{"formula": "tetragonal BaPd₂Sb₂", "sg": "P4/nmm", "xc": "GGA-PBEsol", "remark": "doubtful: it relaxed to a cell whose proportions differ from the given one's by over 8%", "density of states within about 0.4 eV of the Fermi level [states/eV per atom]": 0.513}